First-principles data

Task: estimate the PBEsol on r2SCAN+rVV10 geometries result for a freestanding HfO$_2$ membrane with (101) faces and 6 cation layers, derived from the tetragonal P42/nmc polymorph (indexed on a 3.6 × 3.6 × 5.2 Å cell, bare, doped with 2 Lu for Hf and 1 O vacancy per 45 Å² cell, dopants in the middle layers) (remark: not checked against measurements; includes the doped film's leaving its phase).
Answer: solution energy (taking up bixbyite Lu2O3 and giving off monoclinic HfO2) -0.425 eV per Lu and vacuum-level step change abs(ΔE$_{vac}$(doped) − ΔE$_{vac}$(undoped)) 0.21 eV